Formula & Symmetry & System & Method & Result \\
\hline
Mo$_7$SeF$_{48}$ & #229 & - & HSE06+D3 & net spin moment 0.00 μ_B/atom \\
W$_{18}$Si$_{36}$C & #115 & spin polarization neglected & r²SCAN & atomic volume 13.3 Å3/atom \\